Relaxed structures from a DFT study of the etch step (*O)2Si(OH)2 + H2O(g) → (*O)Si(OH)3 + *OH (H2O breaking the Si-O back bond, with a neighbouring group of the surface as the proton's relay; once the site has reacted with 1 H2O) on amorphous SiO2 with 1.4 free OH per nm²

They can include metastable forms, forms that only their symmetry keeps from distorting, and reference structures, such as a clean host or a free molecule. Many lattices were held, and may come from another functional. Learned potentials proposed many of the starting structures, and made any amorphous part.

A slab (12 H, 60 O and 29 Si atoms), relaxed in r2SCAN+rVV10 with the first 34 atoms held:
101
Lattice="12.0481 0 0 -0.1842 12.0409 0 0 0 25" pbc="T T F"
H 6.495 8.504 6
H 1.397 2.37 6.221
H 5.891 4.253 6.189
H 11.44 11.547 6.235
O 0.269 11.591 6.618
O 0.771 2.226 6.933
O 8.161 3.645 7.092
H 10.633 4.226 7.212
Si 6.606 3.958 7.436
Si 6.571 8.685 7.449
Si 0.771 0.764 7.654
O 7.192 10.182 7.744
H 2.94 4.14 7.884
Si 9.444 3.98 8.027
O 5.941 2.668 8.148
O 7.549 7.546 8.092
O 5.076 8.57 8.086
O 2.237 0.405 8.21
O 6.488 5.182 8.481
O 9.145 0.083 8.704
O 11.695 0.874 8.784
O 9.067 5.368 8.81
O 3.884 10.753 8.875
O 9.703 2.679 8.951
Si 7.654 6.183 8.968
Si 7.948 10.878 9.001
Si 3.326 0.06 9.347
Si 10.2 1.178 9.301
Si 4.285 9.267 9.312
O 8.806 9.659 9.647
O 2.968 8.441 9.835
O 6.863 11.426 10.101
O 5.329 9.28 10.562
O 2.308 11.819 10.685
Si 3.05 4.29 9.374
O 3.111 5.883 9.538
O 4.468 1.137 9.633
Si 5.366 2.455 9.623
O 4.421 3.691 10.03
O 1.826 3.664 10.247
O 6.689 2.32 10.542
O 7.331 6.38 10.545
Si 2.9 7.042 10.617
O 10.346 1.046 10.883
O 1.457 6.882 11.307
Si 9.13 9.434 11.258
O 9.076 3.189 11.603
O 11.731 3.183 11.655
O 4.141 7.092 11.662
O 9.02 7.869 11.706
O 10.574 10.003 11.681
Si 7.057 11.516 11.701
Si 7.666 2.447 11.789
Si 1.286 3.35 11.755
Si 10.431 2.298 11.924
Si 5.037 8.425 11.944
Si 7.661 6.989 12.012
O 7.994 10.272 12.072
Si 1.971 0.285 12.154
O 8.122 0.847 12.203
O 1.949 1.934 12.246
H 10.842 6.785 12.235
O 6.475 7.98 12.493
O 0.29 11.787 12.474
O 5.741 11.769 12.596
O 1.527 4.669 12.723
O 11.359 6.119 12.711
Si 0.942 6.217 12.695
O 4.207 9.382 12.915
O 6.84 3.02 13.012
Si 11.238 10.705 13.008
O 7.794 5.861 13.179
O 2.816 11.694 13.239
O 10.321 1.652 13.367
O -0.003 9.536 13.792
Si 9.11 0.592 13.928
O 1.418 7.231 13.874
O 10.013 11.356 13.896
Si 3.551 10.428 13.951
Si 5.974 11.974 14.253
O 5.492 6.058 14.41
H 10.628 6.452 14.446
O 7.57 11.61 14.41
O 8.854 8.656 14.483
Si 7.082 2.621 14.582
Si 7.036 5.619 14.64
Si 1.106 8.672 14.628
H 8.399 9.498 14.614
O 5.937 1.461 14.814
O 8.49 1.869 14.836
O 2.456 9.575 14.782
O 4.793 11.028 14.851
H 4.835 5.785 15.055
O 7.042 4.085 15.258
O 10.448 6.763 15.351
O 7.807 6.531 15.719
Si 9.062 7.567 15.674
H -0.112 7.659 16.1
O 0.577 8.349 16.115
O 9.165 8.204 17.157
H 9.904 8.788 17.343

A slab (12 H, 60 O and 29 Si atoms), relaxed in r2SCAN+rVV10 with the first 34 atoms held:
101
Lattice="12.0481 0 0 -0.1842 12.0409 0 0 0 25" pbc="T T F"
H 6.495 8.504 6
H 1.397 2.37 6.221
H 5.891 4.253 6.189
H 11.44 11.547 6.235
O 0.269 11.591 6.618
O 0.771 2.226 6.933
O 8.161 3.645 7.092
H 10.633 4.226 7.212
Si 6.606 3.958 7.436
Si 6.571 8.685 7.449
Si 0.771 0.764 7.654
O 7.192 10.182 7.744
H 2.94 4.14 7.884
Si 9.444 3.98 8.027
O 5.941 2.668 8.148
O 7.549 7.546 8.092
O 5.076 8.57 8.086
O 2.237 0.405 8.21
O 6.488 5.182 8.481
O 9.145 0.083 8.704
O 11.695 0.874 8.784
O 9.067 5.368 8.81
O 3.884 10.753 8.875
O 9.703 2.679 8.951
Si 7.654 6.183 8.968
Si 7.948 10.878 9.001
Si 3.326 0.06 9.347
Si 10.2 1.178 9.301
Si 4.285 9.267 9.312
O 8.806 9.659 9.647
O 2.968 8.441 9.835
O 6.863 11.426 10.101
O 5.329 9.28 10.562
O 2.308 11.819 10.685
Si 3.044 4.288 9.373
O 4.467 1.139 9.635
Si 5.364 2.459 9.624
O 3.086 5.879 9.574
O 4.423 3.699 10.028
O 1.823 3.623 10.216
O 7.31 6.387 10.538
O 6.683 2.328 10.552
Si 2.864 7.05 10.638
O 10.348 1.056 10.884
O 1.433 6.903 11.344
Si 9.121 9.438 11.261
O 9.078 3.199 11.594
O 11.746 3.185 11.661
Si 1.304 3.349 11.741
O 4.114 7.103 11.696
O 8.978 7.896 11.717
O 10.561 10.024 11.684
Si 7.055 11.529 11.7
Si 7.67 2.459 11.791
Si 10.436 2.314 11.92
Si 5.03 8.439 11.939
Si 7.664 6.985 12.002
Si 1.97 0.292 12.149
O 7.981 10.283 12.073
O 8.122 0.857 12.208
O 1.962 1.933 12.242
O 6.435 7.931 12.517
O 0.288 11.797 12.469
O 5.736 11.784 12.596
O 1.601 4.671 12.674
O 11.372 6.044 12.749
Si 0.919 6.191 12.72
O 4.208 9.395 12.917
O 6.853 3.024 13.025
Si 11.229 10.724 12.999
O 7.788 5.833 13.144
O 2.808 11.698 13.242
O 10.316 1.669 13.362
H 10.872 6.317 13.543
H 5.012 6.078 13.556
O -0.007 9.571 13.812
Si 9.113 0.602 13.924
O 1.412 7.227 13.9
O 10.019 11.374 13.903
Si 3.553 10.442 13.951
Si 5.975 11.986 14.252
O 5.389 5.808 14.398
O 7.567 11.608 14.408
O 8.738 8.796 14.517
Si 7.1 2.624 14.597
Si 6.979 5.58 14.576
Si 1.108 8.676 14.585
H 8.282 9.639 14.648
O 5.948 1.468 14.825
O 2.454 9.579 14.782
O 8.5 1.857 14.856
O 4.791 11.04 14.854
O 10.238 6.792 15.243
O 7.111 4.087 15.271
O 7.645 6.6 15.64
H 11.052 7.158 15.637
Si 8.892 7.645 15.636
O 0.503 8.26 16.047
H 0.216 8.97 16.629
O 9.03 8.334 17.106
H 8.743 7.814 17.86

A slab (12 H, 60 O and 29 Si atoms), relaxed in r2SCAN+rVV10 with the first 34 atoms held:
101
Lattice="12.0481 0 0 -0.1842 12.0409 0 0 0 25" pbc="T T F"
H 6.495 8.504 6
H 1.397 2.37 6.221
H 5.891 4.253 6.189
H 11.44 11.547 6.235
O 0.269 11.591 6.618
O 0.771 2.226 6.933
O 8.161 3.645 7.092
H 10.633 4.226 7.212
Si 6.606 3.958 7.436
Si 6.571 8.685 7.449
Si 0.771 0.764 7.654
O 7.192 10.182 7.744
H 2.94 4.14 7.884
Si 9.444 3.98 8.027
O 5.941 2.668 8.148
O 7.549 7.546 8.092
O 5.076 8.57 8.086
O 2.237 0.405 8.21
O 6.488 5.182 8.481
O 9.145 0.083 8.704
O 11.695 0.874 8.784
O 9.067 5.368 8.81
O 3.884 10.753 8.875
O 9.703 2.679 8.951
Si 7.654 6.183 8.968
Si 7.948 10.878 9.001
Si 3.326 0.06 9.347
Si 10.2 1.178 9.301
Si 4.285 9.267 9.312
O 8.806 9.659 9.647
O 2.968 8.441 9.835
O 6.863 11.426 10.101
O 5.329 9.28 10.562
O 2.308 11.819 10.685
Si 3.044 4.288 9.372
O 4.467 1.14 9.637
Si 5.365 2.46 9.623
O 3.082 5.879 9.572
O 4.422 3.699 10.028
O 1.821 3.624 10.214
O 6.691 2.33 10.543
O 7.34 6.385 10.545
Si 2.855 7.05 10.636
O 10.348 1.055 10.883
O 1.42 6.905 11.335
Si 9.123 9.439 11.262
O 9.081 3.197 11.613
O 11.747 3.185 11.664
Si 1.304 3.354 11.74
O 4.098 7.102 11.698
O 10.568 10.021 11.681
Si 7.057 11.531 11.699
Si 7.668 2.461 11.79
O 8.977 7.91 11.765
Si 10.441 2.309 11.924
Si 5.018 8.437 11.937
Si 7.657 6.987 12.019
Si 1.975 0.299 12.148
O 7.993 10.293 12.075
O 8.123 0.86 12.203
O 1.966 1.94 12.241
O 6.423 7.928 12.493
O 0.29 11.806 12.468
O 5.741 11.782 12.597
O 1.598 4.679 12.669
Si 0.915 6.199 12.719
O 11.372 6.031 12.778
O 4.196 9.402 12.906
O 6.832 3.023 13.012
Si 11.237 10.729 12.993
O 7.773 5.847 13.176
O 2.812 11.708 13.243
O 10.337 1.642 13.36
H 10.865 6.463 13.493
H 5.008 6.041 13.643
O -0.001 9.58 13.814
Si 9.113 0.606 13.918
O 1.415 7.244 13.887
Si 3.559 10.449 13.948
O 10.005 11.347 13.903
Si 5.979 11.985 14.252
O 7.576 11.632 14.409
O 5.425 5.963 14.505
Si 7.087 2.627 14.584
Si 6.997 5.601 14.631
Si 1.121 8.687 14.585
H 8.314 9.75 14.609
O 8.083 8.815 14.695
O 5.945 1.465 14.823
O 8.502 1.882 14.826
O 2.46 9.596 14.786
O 4.796 11.041 14.854
O 10.221 7.192 15.062
O 7.068 4.079 15.266
H 11.007 7.436 15.587
O 7.746 6.511 15.729
Si 8.802 7.743 15.662
O 0.533 8.271 16.053
H 0.35 8.969 16.687
O 9.175 8.311 17.143
H 8.46 8.653 17.682

A slab (12 H, 60 O and 29 Si atoms), relaxed in r2SCAN+rVV10 with the first 34 atoms held:
101
Lattice="12.0481 0 0 -0.1842 12.0409 0 0 0 25" pbc="T T F"
H 6.495 8.504 6
H 1.397 2.37 6.221
H 5.891 4.253 6.189
H 11.44 11.547 6.235
O 0.269 11.591 6.618
O 0.771 2.226 6.933
O 8.161 3.645 7.092
H 10.633 4.226 7.212
Si 6.606 3.958 7.436
Si 6.571 8.685 7.449
Si 0.771 0.764 7.654
O 7.192 10.182 7.744
H 2.94 4.14 7.884
Si 9.444 3.98 8.027
O 5.941 2.668 8.148
O 7.549 7.546 8.092
O 5.076 8.57 8.086
O 2.237 0.405 8.21
O 6.488 5.182 8.481
O 9.145 0.083 8.704
O 11.695 0.874 8.784
O 9.067 5.368 8.81
O 3.884 10.753 8.875
O 9.703 2.679 8.951
Si 7.654 6.183 8.968
Si 7.948 10.878 9.001
Si 3.326 0.06 9.347
Si 10.2 1.178 9.301
Si 4.285 9.267 9.312
O 8.806 9.659 9.647
O 2.968 8.441 9.835
O 6.863 11.426 10.101
O 5.329 9.28 10.562
O 2.308 11.819 10.685
Si 3.051 4.29 9.376
O 4.47 1.135 9.631
Si 5.368 2.454 9.625
O 3.123 5.883 9.557
O 4.422 3.69 10.031
O 1.823 3.665 10.244
O 6.687 2.321 10.548
O 7.318 6.393 10.539
Si 2.887 7.046 10.626
O 10.345 1.045 10.882
O 1.445 6.886 11.31
Si 9.122 9.435 11.258
O 9.073 3.186 11.604
O 11.727 3.182 11.651
O 4.125 7.102 11.693
O 9.012 7.871 11.707
O 10.563 10.009 11.674
Si 7.051 11.517 11.704
Si 7.665 2.442 11.798
Si 1.282 3.351 11.753
Si 10.429 2.295 11.926
Si 5.031 8.446 11.944
Si 7.663 6.981 12.011
O 7.971 10.257 12.068
Si 1.966 0.287 12.153
O 8.125 0.84 12.203
O 1.946 1.935 12.239
H 10.832 6.799 12.267
O 6.444 7.939 12.512
O 0.284 11.79 12.464
O 5.734 11.775 12.596
O 1.522 4.672 12.715
O 11.348 6.118 12.722
Si 0.929 6.217 12.702
O 4.204 9.394 12.919
O 6.843 3.004 13.026
Si 11.236 10.704 13
O 7.8 5.835 13.151
O 2.805 11.694 13.242
O 10.322 1.645 13.365
H 5.025 6.117 13.554
O -0.001 9.531 13.767
Si 9.112 0.582 13.93
O 1.417 7.233 13.871
O 10.013 11.347 13.892
Si 3.539 10.433 13.964
Si 5.971 11.973 14.258
O 5.388 5.767 14.371
O 7.566 11.594 14.4
H 10.509 6.451 14.505
O 8.782 8.69 14.465
Si 7.098 2.612 14.602
Si 6.977 5.574 14.589
Si 1.092 8.669 14.626
H 8.335 9.54 14.581
O 5.948 1.455 14.83
O 8.5 1.844 14.849
O 2.444 9.572 14.784
O 4.786 11.03 14.853
O 7.116 4.076 15.267
O 10.306 6.78 15.396
O 7.629 6.595 15.647
Si 8.912 7.597 15.664
H 11.862 7.695 16.091
O 0.527 8.359 16.1
O 8.956 8.231 17.149
H 9.697 8.796 17.38

A slab (12 H, 60 O and 29 Si atoms), relaxed in r2SCAN+rVV10 with the first 34 atoms held:
101
Lattice="12.0481 0 0 -0.1842 12.0409 0 0 0 25" pbc="T T F"
H 6.495 8.504 6
H 1.397 2.37 6.221
H 5.891 4.253 6.189
H 11.44 11.547 6.235
O 0.269 11.591 6.618
O 0.771 2.226 6.933
O 8.161 3.645 7.092
H 10.633 4.226 7.212
Si 6.606 3.958 7.436
Si 6.571 8.685 7.449
Si 0.771 0.764 7.654
O 7.192 10.182 7.744
H 2.94 4.14 7.884
Si 9.444 3.98 8.027
O 5.941 2.668 8.148
O 7.549 7.546 8.092
O 5.076 8.57 8.086
O 2.237 0.405 8.21
O 6.488 5.182 8.481
O 9.145 0.083 8.704
O 11.695 0.874 8.784
O 9.067 5.368 8.81
O 3.884 10.753 8.875
O 9.703 2.679 8.951
Si 7.654 6.183 8.968
Si 7.948 10.878 9.001
Si 3.326 0.06 9.347
Si 10.2 1.178 9.301
Si 4.285 9.267 9.312
O 8.806 9.659 9.647
O 2.968 8.441 9.835
O 6.863 11.426 10.101
O 5.329 9.28 10.562
O 2.308 11.819 10.685
Si 3.038 4.286 9.375
O 4.472 1.136 9.634
Si 5.366 2.459 9.626
O 3.09 5.878 9.571
O 4.411 3.69 10.029
O 1.806 3.636 10.225
O 7.315 6.38 10.54
O 6.689 2.349 10.551
Si 2.87 7.049 10.636
O 10.379 1.064 10.882
O 1.439 6.884 11.343
Si 9.119 9.437 11.263
O 9.089 3.197 11.61
O 11.723 3.246 11.71
O 4.112 7.106 11.697
O 8.98 7.889 11.704
O 10.555 10.024 11.682
Si 7.056 11.53 11.701
Si 7.674 2.451 11.796
Si 1.304 3.347 11.752
Si 10.442 2.298 11.935
Si 5.028 8.445 11.942
Si 7.663 6.985 12.007
O 7.971 10.272 12.069
Si 1.965 0.274 12.155
O 8.134 0.853 12.185
O 1.931 1.922 12.235
H 10.966 5.371 12.38
O 6.426 7.915 12.519
O 0.286 11.779 12.473
O 5.741 11.797 12.596
O 1.612 4.661 12.694
Si 0.973 6.195 12.746
O 11.399 6.08 12.869
O 4.215 9.404 12.917
O 6.867 3.011 13.035
Si 11.237 10.694 13.011
O 7.82 5.834 13.147
O 2.813 11.698 13.242
O 10.331 1.648 13.371
H 5.029 6.138 13.553
O -0.001 9.527 13.783
Si 9.128 0.581 13.948
O 1.417 7.234 13.903
O 10.024 11.352 13.91
Si 3.546 10.437 13.964
O 5.388 5.692 14.325
Si 5.976 11.985 14.256
O 7.572 11.604 14.398
H 10.487 6.645 14.502
O 8.649 8.775 14.476
Si 7.116 2.614 14.609
Si 6.979 5.564 14.57
Si 1.096 8.678 14.649
H 8.265 9.653 14.609
O 5.962 1.464 14.836
O 2.457 9.573 14.782
O 8.517 1.845 14.862
O 4.795 11.039 14.852
O 7.14 4.08 15.274
O 10.248 6.92 15.403
O 7.589 6.612 15.633
Si 8.826 7.683 15.656
O 0.569 8.399 16.136
H 11.805 7.865 16.176
O 8.882 8.386 17.112
H 8.411 7.969 17.836

A slab (12 H, 60 O and 29 Si atoms), relaxed in r2SCAN+rVV10 with the first 34 atoms held:
101
Lattice="12.0481 0 0 -0.1842 12.0409 0 0 0 25" pbc="T T F"
H 6.495 8.504 6
H 1.397 2.37 6.221
H 5.891 4.253 6.189
H 11.44 11.547 6.235
O 0.269 11.591 6.618
O 0.771 2.226 6.933
O 8.161 3.645 7.092
H 10.633 4.226 7.212
Si 6.606 3.958 7.436
Si 6.571 8.685 7.449
Si 0.771 0.764 7.654
O 7.192 10.182 7.744
H 2.94 4.14 7.884
Si 9.444 3.98 8.027
O 5.941 2.668 8.148
O 7.549 7.546 8.092
O 5.076 8.57 8.086
O 2.237 0.405 8.21
O 6.488 5.182 8.481
O 9.145 0.083 8.704
O 11.695 0.874 8.784
O 9.067 5.368 8.81
O 3.884 10.753 8.875
O 9.703 2.679 8.951
Si 7.654 6.183 8.968
Si 7.948 10.878 9.001
Si 3.326 0.06 9.347
Si 10.2 1.178 9.301
Si 4.285 9.267 9.312
O 8.806 9.659 9.647
O 2.968 8.441 9.835
O 6.863 11.426 10.101
O 5.329 9.28 10.562
O 2.308 11.819 10.685
Si 3.047 4.292 9.377
O 4.469 1.137 9.631
Si 5.365 2.457 9.624
O 3.113 5.885 9.562
O 4.419 3.693 10.029
O 1.821 3.664 10.244
O 7.321 6.397 10.538
O 6.683 2.33 10.551
Si 2.881 7.048 10.631
O 10.349 1.046 10.882
O 1.442 6.892 11.323
Si 9.123 9.439 11.259
O 9.075 3.187 11.599
O 11.727 3.186 11.656
O 4.123 7.103 11.696
O 9.011 7.877 11.716
O 10.564 10.013 11.676
Si 7.053 11.521 11.703
Si 7.667 2.443 11.796
Si 1.282 3.354 11.756
Si 10.43 2.297 11.925
Si 5.031 8.447 11.944
Si 7.665 6.984 12.009
O 7.972 10.261 12.067
Si 1.969 0.289 12.154
O 8.124 0.843 12.197
O 1.945 1.936 12.239
H 10.832 6.807 12.319
O 6.441 7.933 12.514
O 0.29 11.786 12.471
O 5.737 11.777 12.597
O 1.526 4.674 12.718
Si 0.931 6.22 12.718
O 11.352 6.116 12.755
O 4.21 9.399 12.917
O 6.855 3.007 13.031
Si 11.242 10.701 13.004
O 7.807 5.834 13.147
O 2.816 11.702 13.24
O 10.32 1.649 13.365
H 5.001 6.097 13.518
O -0.002 9.519 13.765
Si 9.121 0.581 13.938
O 1.428 7.235 13.885
O 10.02 11.349 13.894
Si 3.543 10.438 13.961
O 5.366 5.688 14.307
Si 5.975 11.973 14.257
O 7.571 11.595 14.399
O 8.708 8.742 14.484
Si 7.105 2.608 14.604
Si 6.954 5.557 14.561
H 10.448 6.481 14.629
Si 1.096 8.673 14.636
H 8.297 9.611 14.591
O 5.954 1.454 14.831
O 2.449 9.578 14.778
O 8.506 1.841 14.858
O 4.791 11.031 14.855
O 7.12 4.075 15.27
O 10.226 6.862 15.492
O 7.554 6.609 15.625
Si 8.807 7.657 15.68
O 0.559 8.393 16.12
H 11.804 7.848 16.168
O 8.819 8.396 17.118
H 8.456 7.932 17.875
